Task: estimate the r2SCAN meta-GGA result for a Ga atom (bonded to 4 O; 3.34 Å from the defect) at an O vacancy (charge +2; the missing O was bonded to 2 In and 1 Ga; nearest metals In at 2.1 Å, Ga at 2.5 Å, In at 2.6 Å, In at 3.2 Å and In at 3.3 Å) in amorphous In-Ga oxide (In:Ga = 1:1) (remark: such values missed their lab check; a learned potential made the glass; includes a lasting rearrangement of the glass).
Answer: ⁷¹Ga quadrupolar coupling constant C_Q 10.3 MHz and η$_{Q}$ 0.72

Task: estimate the LAK on r2SCAN geometries result for a Ga atom (bonded to 4 O and 1 H; to 5 O without the defect; 1.85 Å from the defect) at an O vacancy holding one H (charge +1; as H on metal; the missing O was bonded to 3 Ga; nearest metals Ga at 1.8 Å, Ga at 1.8 Å, Ga at 2.6 Å, Ga at 3.1 Å and Ga at 3.4 Å) in amorphous form of Ga$_{2}$O$_{3}$ (remark: such values missed their lab check; a learned potential made the glass).
Answer: ⁷¹Ga quadrupolar coupling constant C_Q -13.8 MHz

Task: estimate the LAK on r2SCAN geometries result for a Ga atom (bonded to 4 O; 3.58 Å from the defect) at interstitial H (charge -1; as H on metal; nearest metals Zn at 1.7 Å, Zn at 1.8 Å, Ga at 2.5 Å, Zn at 3.1 Å and Ga at 3.3 Å) in amorphous Ga-Zn mixed oxide with a molar Ga-to-Zn ratio of 1:1 (remark: such values missed their lab check; a learned potential made the glass; usually not the lowest form at this charge).
Answer: ⁷¹Ga quadrupolar coupling constant C_Q 12.7 MHz

Task: estimate the HSE06 on r2SCAN geometries result for a Ga atom (bonded to 4 O; 2.45 Å from the defect) at interstitial H (charge -1; as a hydroxyl; nearest metals Ga at 2.4 Å, Ga at 2.5 Å, Zn at 2.5 Å, Ga at 2.8 Å and In at 2.8 Å) in amorphous InGaZnO$_{4}$ cooled from the melt at 3 K/ps (remark: such values missed their lab check; a learned potential made the glass; the structure isn't a minimum in HSE06; metals trap two of the electrons, and in HSE06 such forms are almost never as stable as charge +1; includes a lasting rearrangement of the glass; the sign means little, as η is near 1).
Answer: ⁷¹Ga quadrupolar coupling constant C_Q 25.3 MHz

Q: What does r2SCAN meta-GGA give for a Ga atom (bonded to 4 O; to 5 O without the defect; 3.61 Å from the defect) at interstitial H (charge -1; as H on metal; nearest metals Ga at 1.7 Å, Zn at 1.7 Å, Ga at 2.5 Å, Zn at 2.7 Å and Ga at 3.0 Å) in a-InGaZnO (In:Ga:Zn = 1:2:1) (remark: such values missed their lab check; a learned potential made the glass; usually not the lowest form at this charge; includes a lasting rearrangement of the glass)?
A: The ⁷¹Ga quadrupolar coupling constant C_Q is -15.3 MHz and the η$_{Q}$ is 0.28.

Q: What does HSE06 on r2SCAN geometries give for a Ga atom (bonded to 4 O; 1.74 Å from the defect) at an O vacancy (charge +2; the missing O was bonded to 1 In and 2 Ga; nearest metals Ga at 1.7 Å, Ga at 1.9 Å, In at 2.2 Å, In at 3.2 Å and Ga at 3.5 Å) in amorphous In-Ga mixed oxide with a molar In-to-Ga ratio of 1:2 (remark: such values missed their lab check; a learned potential made the glass)?
A: The ⁷¹Ga quadrupolar coupling constant C_Q is -21.4 MHz.

Q: What does HSE06 on r2SCAN geometries give for a Ga atom (bonded to 4 O; 3.86 Å from the defect) at interstitial H (charge -1; as H on metal; nearest metals Zn at 1.7 Å, In at 2.1 Å, Zn at 2.3 Å, Ga at 2.6 Å and In at 3.2 Å) in a-InGaZnO (In:Ga:Zn = 1:1:2) (remark: such values missed their lab check; a learned potential made the glass; usually not the lowest form at this charge)?
A: The ⁷¹Ga quadrupolar coupling constant C_Q is -16.0 MHz.

Q: What does HSE06 on r2SCAN geometries give for a Ga atom (bonded to 4 O and 1 H; to 5 O without the defect; 1.92 Å from the defect) at interstitial H (charge -1; as H on metal; nearest metals Ga at 1.5 Å, Ga at 1.9 Å, Ga at 3.1 Å, Ga at 3.6 Å and In at 3.8 Å) in a-InGaZnO (In:Ga:Zn = 2:3:1) (remark: such values missed their lab check; a learned potential made the glass; usually not the lowest form at this charge; includes a lasting rearrangement of the glass)?
A: The ⁷¹Ga quadrupolar coupling constant C_Q is -27.5 MHz.

Q: What does r2SCAN with semicore states give for a Ga atom (bonded to 5 O at 1.83 to 2.34 Å) in a-InGaZnO (In:Ga:Zn = 1:3:2) (pristine structure from quench run 4) (remark: such values missed their lab check; a learned potential made the glass)?
A: The ⁷¹Ga quadrupolar coupling constant C_Q is 23.9 MHz.

Q: What does HSE06 on r2SCAN geometries give for a Ga atom (with a share of the trapped electrons; neighbours O at 1.88, 1.90 and 1.97 Å; nearest metal Zn at 2.39 Å; 3.44 Å from the defect) at an O vacancy holding one H (charge -1; as H on metal; the missing O was bonded to 2 Ga and 2 Zn; nearest metals Ga at 1.8 Å, Zn at 2.6 Å, Zn at 2.8 Å, Zn at 3.3 Å and Zn at 3.4 Å) in amorphous Ga-Zn mixed oxide with a molar Ga-to-Zn ratio of 1:2 (remark: such values missed their lab check; a learned potential made the glass; metals trap two of the electrons, and in HSE06 such forms are almost never as stable as charge +1; includes a lasting rearrangement of the glass)?
A: The ⁷¹Ga quadrupolar coupling constant C_Q is -25.6 MHz and the η$_{Q}$ is 0.61.

Q: What does LAK on r2SCAN geometries give for a Ga atom (neighbours O at 1.79, 1.88 and 2.00 Å; H at 1.53 Å; nearest metal Ga at 3.01 Å; 1.53 Å from the defect) at an O vacancy holding one H (charge +1; as H on metal; the missing O was bonded to 3 Ga; nearest metals Ga at 2.0 Å, Ga at 2.2 Å, Ga at 2.7 Å, Ga at 3.0 Å and Ga at 3.3 Å) in amorphous In-Ga mixed oxide with a molar In-to-Ga ratio of 1:5 (remark: such values missed their lab check; a learned potential made the glass; includes a lasting rearrangement of the glass)?
A: The ⁷¹Ga quadrupolar coupling constant C_Q is -36.3 MHz and the η$_{Q}$ is 0.76.

Task: estimate the LAK on r2SCAN geometries result for a Ga atom (bonded to 5 O; 2.47 Å from the defect) at interstitial H (charge +1; as a hydroxyl; nearest metals Ga at 2.4 Å, In at 2.5 Å, Ga at 2.5 Å, Zn at 2.6 Å and Ga at 2.9 Å) in a-InGaZnO (In:Ga:Zn = 2:2:1) (remark: such values missed their lab check; a learned potential made the glass).
Answer: ⁷¹Ga quadrupolar coupling constant C_Q 17.1 MHz

Task: estimate the HSE06 on r2SCAN geometries result for a Ga atom (bonded to 6 O at 1.94 to 2.06 Å) in a-InGaZnO (In:Ga:Zn = 3:2:1) (pristine structure from quench run 2) (remark: such values missed their lab check; a learned potential made the glass).
Answer: ⁷¹Ga quadrupolar coupling constant C_Q 7.2 MHz

Task: estimate the LAK on r2SCAN geometries result for a Ga atom (bonded to 5 O at 1.90 to 1.97 Å) in a-InGaZnO (In:Ga:Zn = 10:1:1) (pristine structure from quench run 3) (remark: such values missed their lab check; a learned potential made the glass).
Answer: ⁷¹Ga quadrupolar coupling constant C_Q 14.8 MHz